DFT results

According to PBEsol on HSE06 geometries, a vanadium dopant on a Si site in beta-silicon nitride (P6<sub>3</sub>/m) (charge -2, spin 3/2, about Cs symmetry, nucleus: Si with 4 N at 1.64 to 1.77 Å, 2.98 Å from the atom with the most spin) has a N↑ − N↓ in the atom's Voronoi cell of 0.008 electrons.
According to PBEsol with a finer k-mesh on r2SCAN+rVV10 geometries, the Ir/o-HfO<sub>2</sub>/Ir stack in short circuit ((001)-oriented Pca2_1 film, (110)-oriented metal) (8 cation planes thick, fcc Ir strained to fit the film, abrupt single-domain model, polarization counted from cubic fluorite, polarized from bottom to top, with one O moved from the film's outermost layer into the electrode at the top interface, one per 79 Å², neutral cell) (remark: the same calculation in r2SCAN+rVV10 missed its lab check; an electrode reconstructed; the defect may be spread over several sites) has an energy change on moving that oxygen atom into the electrode of 4.63 eV.
At the r2SCAN on HSE06 geometries level, B on Ga's site next to Fe on Ga's site in wurtzite GaN (P63mc) (charge +1, spin 3, about C1 symmetry) (remark: a state with opposed spins is lower; not HSE06's ground state) shows a total spin-up minus spin-down population of the B atoms of 0.01 electrons, a total spin-up minus spin-down population of the Fe atoms of 4.00 electrons, a total spin-up minus spin-down population of the Ga atoms of 0.09 electrons and a total spin-up minus spin-down population of the N atoms of 1.89 electrons.
According to r2SCAN+rVV10, the reaction Na-O + NH3 → Na-NH2 + H-O of one molecule with one Na-O bond in amorphous Na<sub>2</sub>Si<sub>2</sub>O<sub>5</sub> network (barrier top at a typical 2.28 Å bond, attacked Na 5-fold coordinated by O, leaving O bound to 1 Si and 3 Na at 86°, 99° and 134° to the bond) (remark: a learned potential made the glass; other bonds change too) has a net atomic charge on the attacked Na (Bader) of 0.90 e, a Bader charge of the leaving oxygen of -1.52 e, a Bader charge on the N atom of the molecule of -1.47 e and a partial charge (Bader) on the transferred H of 0.66 e.